trigonal Hf$_2$Zr$_2$SSe$_7$ in P3m1, No. 156, neutral S vacancy (V$_\text{S}$), 48-atom simulation cell by r2SCAN+D3(BJ) → mean radial displacement of the defect's first coordination shell (positive outward) 0.078 Å, displacement d$_{max}$ of the most displaced host atom 0.080 Å
HfSnS3Te in Cm, neutral S-on-Te antisite (next to 3 Hf), 24-atom cell by r2SCAN+D3(BJ) → mean radial displacement of the defect's first coordination shell (positive outward) -0.057 Å, displacement d$_{max}$ of the most displaced host atom 0.105 Å
tetragonal Fe$_6$CoGe in P4/mmm, No. 123, neutral antisite Fe on the Ge sublattice (Fe$_\text{Ge}$), 32-atom simulation cell by DFT-PBEsol → mean radial displacement of the defect's first coordination shell (positive outward) -0.034 Å, displacement d$_{max}$ of the most displaced host atom 0.034 Å
tetragonal ScPt$_9$Sn$_2$ in P4/mmm, No. 123, neutral antisite Sc on the Sn sublattice (Sc$_\text{Sn}$), 24-atom simulation cell by DFT-r2SCAN → mean radial displacement of the defect's first coordination shell (positive outward) -0.019 Å, displacement d$_{max}$ of the most displaced host atom 0.030 Å
SrAu4Zn6 in P-6m2, neutral Zn-on-Au antisite (8-fold site), 33-atom cell by DFT-r2SCAN → mean radial displacement of the defect's first coordination shell (positive outward) -0.038 Å, displacement d$_{max}$ of the most displaced host atom 0.103 Å
monoclinic InGa$_6$P$_2$As$_5$ in Cm, No. 8, neutral Ga vacancy (V$_\text{Ga}$) (site 6 of 6), 42-atom simulation cell by DFT-r2SCAN → mean radial displacement of the defect's first coordination shell (positive outward) -0.229 Å, displacement d$_{max}$ of the most displaced host atom 0.249 Å
monoclinic H$_2$MnAsO$_5$ in C2/c, No. 15, neutral Mn vacancy (V$_\text{Mn}$), 36-atom simulation cell by DFT-PBEsol (remark: not the ground state) → mean radial displacement of the defect's first coordination shell (positive outward) 0.086 Å, displacement d$_{max}$ of the most displaced host atom 0.744 Å
trigonal La$_3$IrIn$_3$Sn$_2$ in P31m, No. 157, neutral La vacancy (V$_\text{La}$), 27-atom simulation cell by DFT-r2SCAN → mean radial displacement of the defect's first coordination shell (positive outward) -0.040 Å, displacement d$_{max}$ of the most displaced host atom 0.250 Å
InGa7PSb7 in Cm, neutral Sb vacancy (site 1 of 7), 32-atom cell by DFT-r2SCAN → mean radial displacement of the defect's first coordination shell (positive outward) -0.288 Å, displacement d$_{max}$ of the most displaced host atom 0.875 Å
CuInCl4 in I-4, neutral Cu vacancy, 30-atom cell by DFT-r2SCAN → mean radial displacement of the defect's first coordination shell (positive outward) 0.040 Å, displacement d$_{max}$ of the most displaced host atom 0.165 Å
monoclinic SnSi$_{15}$ in Cm, No. 8, neutral Si vacancy (V$_\text{Si}$) (site 11 of 15), 48-atom simulation cell by DFT-r2SCAN → mean radial displacement of the defect's first coordination shell (positive outward) -0.489 Å, displacement d$_{max}$ of the most displaced host atom 2.137 Å
monoclinic KV$_5$S$_8$ in C2/m, No. 12, neutral vanadium vacancy (Vac$_\text{V}$) (site 3 of 3), 28-atom simulation cell by DFT-r2SCAN → mean radial displacement of the defect's first coordination shell (positive outward) 0.047 Å, displacement d$_{max}$ of the most displaced host atom 0.230 Å
trigonal InGa$_3$Te$_3$S in P3m1, No. 156, neutral Ga vacancy (V$_\text{Ga}$) (site 2 of 3), 32-atom simulation cell by rVV10 → mean radial displacement of the defect's first coordination shell (positive outward) -0.524 Å, displacement d$_{max}$ of the most displaced host atom 1.242 Å
AgBa2CuF2Te2 in P-4m2, no. 115, neutral Ag-site vacancy, 32-atom host supercell by DFT-r2SCAN → mean radial displacement of the defect's first coordination shell (positive outward) -0.150 Å, displacement d$_{max}$ of the most displaced host atom 0.155 Å
trigonal NbWSiC$_3$ in P3m1, No. 156, neutral W vacancy (V$_\text{W}$), 24-atom simulation cell by DFT-r2SCAN → mean radial displacement of the defect's first coordination shell (positive outward) 0.026 Å, displacement d$_{max}$ of the most displaced host atom 0.175 Å
Al6PAs3Sb2 in P3m1, neutral As vacancy (site 1 of 3), 48-atom cell by DFT-r2SCAN → mean radial displacement of the defect's first coordination shell (positive outward) -0.397 Å, displacement d$_{max}$ of the most displaced host atom 1.171 Å
orthorhombic TaNb$_2$WP$_4$ in Pmm2, No. 25, neutral P vacancy (V$_\text{P}$) (next to 2 Nb and 4 W), 32-atom simulation cell by DFT-r2SCAN → mean radial displacement of the defect's first coordination shell (positive outward) 0.035 Å, displacement d$_{max}$ of the most displaced host atom 0.093 Å
SrPbSn2O6 in Imm2, neutral Sn vacancy, 30-atom cell by DFT-HSE06 → mean radial displacement of the defect's first coordination shell (positive outward) 0.295 Å, displacement d$_{max}$ of the most displaced host atom 0.846 Å
monoclinic SnGe$_7$Te$_8$ in Pm, No. 6, neutral antisite Te on the Ge sublattice (Te$_\text{Ge}$) (site 1 of 5), 32-atom simulation cell by DFT-r2SCAN → mean radial displacement of the defect's first coordination shell (positive outward) 0.143 Å, displacement d$_{max}$ of the most displaced host atom 0.285 Å
tetragonal Y$_2$Ni$_3$IrGe$_4$ in P-4m2, No. 115, neutral antisite Ge on the Ni sublattice (Ge$_\text{Ni}$) (4-fold site), 30-atom simulation cell by DFT-r2SCAN → mean radial displacement of the defect's first coordination shell (positive outward) 0.140 Å, displacement d$_{max}$ of the most displaced host atom 0.146 Å
tetragonal La$_9$Ru$_4$In$_5$ in I4/mmm, No. 139, neutral In vacancy (V$_\text{In}$) (8-fold site), 36-atom simulation cell by DFT-r2SCAN → mean radial displacement of the defect's first coordination shell (positive outward) -0.080 Å, displacement d$_{max}$ of the most displaced host atom 0.302 Å
monoclinic Y$_2$PtZn$_5$ in P2$_1$/m, No. 11, neutral Zn vacancy (V$_\text{Zn}$) (7-fold site), 32-atom simulation cell by DFT-r2SCAN → mean radial displacement of the defect's first coordination shell (positive outward) -0.039 Å, displacement d$_{max}$ of the most displaced host atom 0.198 Å
monoclinic ZrTa$_3$Ir$_4$Si$_4$ in Pm, No. 6, neutral Ta vacancy (V$_\text{Ta}$) (next to 6 Ir, 5 Si, 2 Ta and 2 Zr), 24-atom simulation cell by DFT-r2SCAN → mean radial displacement of the defect's first coordination shell (positive outward) -0.021 Å, displacement d$_{max}$ of the most displaced host atom 0.169 Å
monoclinic Ti$_3$Si$_5$C$_8$ in Pm, No. 6, neutral Ti vacancy (V$_\text{Ti}$) (site 1 of 3), 32-atom simulation cell by DFT-r2SCAN → mean radial displacement of the defect's first coordination shell (positive outward) -0.300 Å, displacement d$_{max}$ of the most displaced host atom 1.602 Å
tetragonal SrScSb in P4/nmm, No. 129, neutral Sr vacancy (V$_\text{Sr}$), 24-atom simulation cell by DFT-r2SCAN → mean radial displacement of the defect's first coordination shell (positive outward) 0.048 Å, displacement d$_{max}$ of the most displaced host atom 0.212 Å
cubic Cu$_3$FeSe$_4$ in P-43m, No. 215, neutral Fe vacancy (V$_\text{Fe}$), 32-atom simulation cell by DFT-r2SCAN → mean radial displacement of the defect's first coordination shell (positive outward) -0.064 Å, displacement d$_{max}$ of the most displaced host atom 0.079 Å
VZn7 in Fm-3m, neutral Zn vacancy (next to 2 V and 10 Zn), 32-atom cell by DFT-r2SCAN → mean radial displacement of the defect's first coordination shell (positive outward) -0.233 Å, displacement d$_{max}$ of the most displaced host atom 2.555 Å
KV3Sb5 in P6/mmm, neutral Sb vacancy (3-fold site), 27-atom cell by DFT-r2SCAN → mean radial displacement of the defect's first coordination shell (positive outward) -0.020 Å, displacement d$_{max}$ of the most displaced host atom 0.188 Å
monoclinic Sc$_3$AlO$_6$ in C2/m, No. 12, neutral Sc vacancy (V$_\text{Sc}$) (6-fold site), 40-atom simulation cell by DFT-r2SCAN → mean radial displacement of the defect's first coordination shell (positive outward) 0.168 Å, displacement d$_{max}$ of the most displaced host atom 0.344 Å
trigonal Au$_4$In$_3$Sn$_2$Sb in P3m1, No. 156, neutral antisite Au on the In sublattice (Au$_\text{In}$) (site 1 of 3), 30-atom simulation cell by DFT-r2SCAN → mean radial displacement of the defect's first coordination shell (positive outward) 0.040 Å, displacement d$_{max}$ of the most displaced host atom 0.245 Å
tetragonal CaPtPdGa$_2$ in I-4m2, No. 119, neutral Ca vacancy (V$_\text{Ca}$), 25-atom simulation cell by DFT-r2SCAN → mean radial displacement of the defect's first coordination shell (positive outward) -0.007 Å, displacement d$_{max}$ of the most displaced host atom 0.095 Å
La2Zr2O5Te2 in I4/mmm, neutral O vacancy (2-fold site), 33-atom cell by DFT-r2SCAN → mean radial displacement of the defect's first coordination shell (positive outward) -0.129 Å, displacement d$_{max}$ of the most displaced host atom 0.129 Å